1. monoclinic Ga2O3, P-for-Ga substitution (P(Ga)), 4i Wyckoff site, 4 O neighbours, mean distance 1.85 Å: DD-RSH-CAM + a hydrogenic model with r²SCAN's band mass (remark: the host's gap may be too wide) (+1/+2) double donor level above the valence band 5.62 eV, (+1/+2) double donor level below the conduction band 0.12 eV, (0/+1) donor level above the valence band 5.71 eV, (0/+1) donor level below the conduction band 0.03 eV
2. gamma-InSe (R3m), H-for-Se substitution (H(Se)), 3a site, CN = 3 (In), d_avg = 2.65 Å: r²SCAN+rVV10 with HSE06 band edges (remark: this method missed its lab check) (-1/+1) transition level above the valence band 0.68 eV, (-1/+1) transition level below the conduction band 0.48 eV
3. monoclinic HfO2, F-for-O substitution paired with H at an interstitial site (F(O)–H(i)), most stable configuration of each charge state: r2SCAN (remark: the pair may not be bound; not checked against measurements) (0/+2) transition level above the valence band 2.95 eV, pressure coefficient of ε(+2/0) − EV 5 meV/GPa, pressure dependence of the (+2/0) level depth below EC, d(EC − ET)/dP 0 meV/GPa
4. zincblende GaP (F-43m), O-for-P substitution (O(P)), most stable configuration of each charge state: HSE06 (remark: not checked against measurements) (0/+1) donor level above the valence band 1.39 eV, pressure coefficient of ε(+1/0) − EV -17 meV/GPa, pressure dependence of the (+1/0) level depth below EC, d(EC − ET)/dP -2 meV/GPa; vs experimental value: GaP (F-43m): defect level above the valence band = 1.452 eV (for O, deep donor, 0/+ transition, O on P site)
5. W adsorbed on free-standing single-layer 2H-MoTe2: HSE06 (remark: the defect holds the carrier little better than the perfect sheet does; the same atoms are lower as another defect; a charge is only barely stable; such values missed their lab check) (-1/0) acceptor level above the valence band 1.52 eV, (-1/0) acceptor level below the conduction band 0.05 eV, (0/-1) transition level referenced to vacuum -3.70 eV
6. GaAl7N8 (Cm), Sb-for-Al substitution (Sb(Al)), ordered compound, not a random alloy, Wyckoff site 4b, 4 × N at d_avg = 1.89 Å: r²SCAN with HSE06 band edges (remark: the host's gap may be too narrow) (0/+1) donor level above the valence band 3.31 eV, (0/+1) donor level below the conduction band 1.92 eV
7. Al7BN8 (Cm), Mo-for-B substitution (Mo(B)), alloy with ordered site occupancies: DD-RSH-CAM (remark: less sure for a partly filled d or f shell) (-1/0) acceptor level above the valence band 4.22 eV, (-1/0) acceptor level below the conduction band 1.70 eV
8. diamond cubic Si, substitutional C paired with C at an interstitial site (C(Si)–C(i)), most stable configuration of each charge state: HSE06 (remark: the spin is unsure) (-1/0) acceptor level above the valence band 1.09 eV, pressure coefficient of ε(0/-1) − EV -13 meV/GPa, pressure dependence of the (0/-1) level depth below EC, d(EC − ET)/dP -5 meV/GPa